Simulation summary

* Hf2CN (space group P-6m2): DFT-PBEsol resistivity from phonons at 300 K (in the basal plane) 30.01 μΩ cm, resistivity from phonons at 300 K (along c) 17.72 μΩ cm, electron-phonon coupling constant λ 0.396, electrons' mean free path at 300 K 8.013 nm
* TaNb₃C₄ (space group Pm3̄m, cubic): PET-OMAD-S (machine-learned potential) transverse speed of sound in a polycrystal 3.793 km/s, elastic Debye temperature 566.2 K
* Ba₂NBr (space group C2/m, monoclinic): DFT-PBEsol density 5.430 g/cm³, mean distance to the nearest neighbour 2.926 Å, mean distance from Ba to its 3 nearest neighbours 2.767 Å
* Zn₂SeTe (space group P4̄m2, tetragonal), +1% [001] uniaxial strain: r2SCAN+rVV10 hole mass (harmonic mean over directions) 0.245 m_e
* TiZr2N3 (space group I4/mmm), on the lattice of HfZr2N3: DFT-PBEsol computed band gap 0.0 eV
* SrMg₂As₂ (space group P3̄m1, trigonal): revPBE computed smallest direct gap 1.711 eV
* YAlN2 (space group P3m1): PET-OMat-S (machine-learned potential) shear modulus (Hill average) 40.99 GPa, Young's modulus (Hill average) 111.2 GPa, elastic constant C11 181.8 GPa, elastic constant C12 94.16 GPa, elastic constant C13 103.6 GPa, elastic constant C33 197.7 GPa
* TaMo2Pt (space group P42/mmc): PET-MAD-S 1.6 (machine-learned potential) volume 16 Å³ per atom